| crystal | system | theory | remark | indium-115 quadrupolar coupling C_Q [MHz] |
|---|---|---|---|---|
| a-InZnO (In:Zn = 5:1) | In atom (bonded to 5 O; 3.78 Å from the defect) at an O vacancy (charge 0; the missing O was bonded to 3 In; nearest metals In at 1.6 Å, In at 1.9 Å, In at 2.1 Å, In at 3.6 Å and In at 3.6 Å) | HSE06 on r2SCAN geometries | such values missed their lab check, which had only other elements; a learned potential made the glass | 242 |
| amorphous In-Ga oxide (In:Ga = 1:1) | In atom (bonded to 5 O; 3.10 Å from the defect) at interstitial H (charge +1; as a hydroxyl; nearest metals Ga at 2.5 Å, In at 2.7 Å, In at 2.7 Å, Ga at 2.8 Å and In at 3.1 Å) | HSE06 on r2SCAN geometries | such values missed their lab check, which had only other elements; a learned potential made the glass; the sign means little, as η is near 1 | 279 |
| amorphous In-Ga-Zn oxide (In:Ga:Zn = 3:1:1) | In atom (bonded to 6 O; 2.56 Å from the defect) at interstitial H (charge +1; as a hydroxyl; nearest metals Zn at 2.2 Å, In at 2.4 Å, In at 2.6 Å, Ga at 2.6 Å and In at 2.9 Å) | LAK on r2SCAN geometries | such values missed their lab check, which had only other elements; a learned potential made the glass; the sign means little, as η is near 1 | 196 |
| low-density amorphous InGaZnO4 (5.53 g/cm³) | In atom (bonded to 6 O; to 5 O without the defect; 2.77 Å from the defect) at interstitial H (charge +1; as a hydroxyl; nearest metals In at 2.7 Å, In at 2.8 Å, In at 3.0 Å, Ga at 3.2 Å and Ga at 3.3 Å) | LAK on r2SCAN geometries | such values missed their lab check, which had only other elements; a learned potential made the glass; includes a lasting rearrangement of the glass | -194 |